First-principles data

* monoclinic CsKGe2F6 (Pm): r2SCAN meta-GGA static dielectric constant 6.4
* davemaoite (CaSiO3) (Pm-3m), +1.5% biaxial strain in the (110) plane: DFT-LDA static dielectric constant 22.8 [experimental value: unstrained CaSiO3 (wollastonite, P-1): static permittivity 6.17 (293 K)]
* rhombohedral Rb2K2BeP2 (R3m): r2SCAN meta-GGA static dielectric constant 8.0
* monoclinic CsRbHOF (Cm): DFT (PBEsol) static dielectric constant 11.6
* rhombohedral Cs3K2AuSb2 (R-3m): DFT (PBEsol) static dielectric constant 13.9
* triclinic Be3Zn3Te4Se2 (P1): DFT (PBEsol) (remark: doubtful: it relaxed to a cell whose proportions differ from the given one's by over 8%) static dielectric constant 9.9
* Li6PO5I (F-43m): r2SCAN meta-GGA static dielectric constant 7.6
* monoclinic ScSn3C3N (Pm): DFT (PBEsol) static dielectric constant 14.2
* orthorhombic Cs2CaTe2 (Ibam): DFT (PBEsol) static dielectric constant 8.4
* LuCu2GaS4 (I-4): DFT (PBEsol) static dielectric constant 10.3
* SrSnO3 (C2/m), on the lattice of CaSnO3: r2SCAN meta-GGA static dielectric constant 10.7 [experimental value: unstrained SrSnO3 (perovskite, Pnma): static permittivity 18 (ceramic, 293 K, at 1 MHz)]
* Ca2RuH6 (Fm-3m): r2SCAN meta-GGA static dielectric constant 10.9